crystal  symmetry  functional  remark  result
Zr₂SrBaO₆  I-42m  rigid-ion Morse (force field)  -  Voigt–Reuss–Hill shear modulus 97.78 GPa; VRH-averaged elastic modulus E 243.2 GPa; elastic stiffness coefficient c11 252.8 GPa; elastic stiffness coefficient c12 99.68 GPa; elastic stiffness coefficient c13 87.90 GPa; elastic stiffness coefficient c33 387.3 GPa
BiSbTe3  C2  PBEsol  doubtful: the gap is so narrow that the bands may be crossed or inverted  calculated E_gap 0.04 eV